{"compound": "amorphous InGaZnO4 (cooled at 3 K/ps)", "system": "O atom (bonded to 2 In and 1 Zn; 3.58 Å from the defect) at an O vacancy holding two H (charge 0; as two H on metals; the missing O was bonded to 2 In and 1 Zn; nearest metals In at 2.0 Å, In at 2.1 Å, Zn at 2.2 Å, Ga at 2.9 Å and Zn at 3.3 Å)", "method": "r²SCAN", "remark": "such values missed their lab check; a learned potential made the glass; the sign means little, as η is near 1", "C_Q (e²qQ/h) of ¹⁷O [MHz]": 4.75, "quadrupolar asymmetry parameter η_Q": 0.96}
{"compound": "Al3Sc", "space_group": "Pm-3m", "system": "Fe on Sc's site", "method": "RPBE + defect scattering theory", "remark": "not checked against measurements", "residual resistivity per atomic percent in the dilute limit [μΩ cm per at.%]": 19.6}